Calculated properties

r²SCAN run on Ge, neutral V_Ge defect, Ge-rich conditions finished: formation energy = 2.7 eV; vs measured: Ge (Fd-3m): vacancy formation energy 2 eV (quenching)
r²SCAN run on Mg3BN3 (space group P63/mmc), neutral B vacancy, B-rich finished: formation energy = 5.9 eV
r²SCAN run on Pt₂Sc₂O₇ (platinum scandium oxide) (space group Fd-3m), neutral V_O defect, at (0.35, 0.12, 0.12), Wyckoff 48f, μ_O at the O-rich limit finished: formation energy = 2.6 eV
r²SCAN run on Ni₂Rh₄Sn₂B (nickel rhodium tin boride) (space group I4/mmm), neutral V_Rh defect, Rh-rich conditions finished: formation energy = 1.3 eV